{"compound": "gaseous PdCpH", "system": "name: (cyclopentadienyl)hydridopalladium", "method": "ωB97M-V//ωB97X-D3(BJ)", "electronic energy of the triplet relative to the singlet [eV]": 0.47}